DFT results

A pair made of substitutional B on the Si site and a vacant Si site in 3C-CSi in F-43m (3C, q = -1, S = 1, approx. Cs point group) was studied in PBEsol on HSE06 geometries (remark: such values missed their lab check; the ground state is unsure; may be spin-contaminated; not corrected for spin contamination; values under 150 MHz may be the supercell's), where its spin-spin dipolar zero-field splitting parameter D equals 2743 MHz and its magnitude of the zero-field splitting parameter E (spin-spin contribution only) equals 60 MHz.
A substitutional In impurity in cubic diamond (C) (+1 charge state, spin-1, near-C_3v symmetry) was studied in r²SCAN on HSE06 geometries (remark: such values missed their lab check; not corrected for spin contamination), where its spin-spin dipolar zero-field splitting parameter D equals 1572 MHz and its magnitude of the zero-field splitting parameter E (spin-spin contribution only) equals 0.00 MHz.